Calculated properties

[r2SCAN ΔSCF] amorphous In-Ga mixed oxide with a molar In-to-Ga ratio of 1:1, Ga atom (neighbours O at 1.85, 1.91, 1.93, 1.95 and 1.96 Å; nearest metal Ga at 2.94 Å; 2.54 Å from the defect) at interstitial H (charge +1; as a hydroxyl; nearest metals Ga at 2.5 Å, Ga at 2.6 Å, In at 2.7 Å, In at 3.0 Å and In at 3.0 Å) (remark: not checked against measurements; a learned potential made the glass; without the cell's charged background, about 0.2 eV higher per unit of positive charge): gallium 2p core-level binding energy minus its mean value in the film without defects = -0.19 eV
[r2SCAN ΔSCF] amorphous Ga2O3, Ga atom (neighbours O at 1.89, 1.92, 2.01 and 2.07 Å; H at 1.57 Å; nearest metal Ga at 2.92 Å; 1.57 Å from the defect) at an O vacancy holding one H (charge -1; as H on metal; the missing O was bonded to 3 Ga; nearest metals Ga at 1.7 Å, Ga at 1.9 Å, Ga at 2.2 Å, Ga at 2.7 Å and Ga at 3.2 Å) (remark: not checked against measurements; a learned potential made the glass; metals trap two of the electrons, and in HSE06 such forms are almost never as stable as charge +1; without the cell's charged background, about 0.2 eV higher per unit of positive charge): gallium 2p core-level binding energy minus its mean value in the film without defects = -0.05 eV
[r2SCAN ΔSCF] non-crystalline InGaZnO4 formed by cooling at 270 kelvin per picosecond, Ga atom (with a share of the trapped electrons; neighbours O at 1.89, 1.89 and 1.95 Å; nearest metal Zn at 2.53 Å; 1.45 Å from the defect) at an O vacancy (charge 0; the missing O was bonded to 1 In, 1 Ga and 2 Zn; nearest metals Ga at 1.5 Å, Zn at 1.8 Å, In at 2.3 Å, Zn at 2.6 Å and Ga at 3.4 Å) (remark: not checked against measurements; a learned potential made the glass; the structure isn't a minimum in HSE06; includes a lasting rearrangement of the glass): gallium 2p core-level binding energy minus its mean value in the film without defects = -0.90 eV
[r2SCAN ΔSCF] amorphous In-Ga-Zn oxide (In:Ga:Zn = 3:1:2), Ga atom (neighbours O at 1.84, 1.85 and 1.87 Å; H at 1.59 Å; nearest metal Ga at 3.08 Å; 1.59 Å from the defect) at an O vacancy holding two H (charge 0; as two H on metals; the missing O was bonded to 2 In and 1 Ga; nearest metals Ga at 1.8 Å, In at 2.1 Å, In at 2.4 Å, Ga at 3.4 Å and Zn at 3.5 Å) (remark: not checked against measurements; a learned potential made the glass): gallium 2p core-level binding energy minus its mean value in the film without defects = 0.39 eV